First-principles data

Formula, Symmetry, System, Theory, Remark, Result
zinc-blende CdTe, F-43m, "In on Cd's site next to interstitial H, charge 0, C3v symmetry, local vibrational mode: the highest of 3, mainly a stretch of In-H", r2SCAN meta-GGA, -, change in harmonic wavenumber upon deuteration at the defect's H site -465.4 cm^-1; harmonic isotopic frequency ratio ω_H/ω_D (D substituted for the H atom of the defect) 1.409
exchange reaction HfCl₄(g) + SiF₄(g) → HfCl₃F(g) + SiClF₃(g), -, -, transition-state theory with Eckart tunneling on ωB97M-V//ωB97X-D3(BJ), "not checked against measurements; part of the path wasn't followed, so the barrier may be higher", "log10 k at 100 °C (high-pressure limit, k in cm³ molecule⁻¹ s⁻¹) -22.9; log10 k at 200 °C (high-pressure limit, k in cm³ molecule⁻¹ s⁻¹) -21.0; log10 k at 300 °C (high-pressure limit, k in cm³ molecule⁻¹ s⁻¹) -19.7; log10 k at 400 °C (high-pressure limit, k in cm³ molecule⁻¹ s⁻¹) -18.8"
"SiH₃CH₃* splitting into CH₃* and SiH₃* on the (111) facet of C54-TiSi₂, Si-terminated, with 8.8 Br per nm² preadsorbed", -, 1.36 nm² of surface per periodic cell, optB88-vdW//rev-vdW-DF2, "the same calculation in rev-vdW-DF2 missed its lab check on clean surfaces' barriers; the layer has a lower arrangement that the search missed; the surface itself rearranges; the search may have missed a lower arrangement of the layer; may include a further rebuilding of the surface; the layer is metastable; only an estimate, as no saddle converged", "transition-state level on the energy profile, with the gas-phase reactant as zero 2.03 eV"
platinum (Pt), Fm-3m, "solute Fe on the (111) surface, Fe adatom attached to the close-packed B-type step (triangular microfacet) of unreconstructed vicinal (332), terrace width 12.8 Å, one Fe per 8.3 Å of step", DFT (PBEsol), converged only to about 0.04 eV, ΔΦ relative to the clean surface -0.23 eV